First-principles data

We ran r2SCAN on In5PAs4 (I-4m2, tetragonal) (biaxial ε∥ = +2.4%, (001) plane) (remark: without LO-TO splitting) and found that its highest phonon wavenumber at q = 0 (without LO–TO splitting) is 293 1/cm.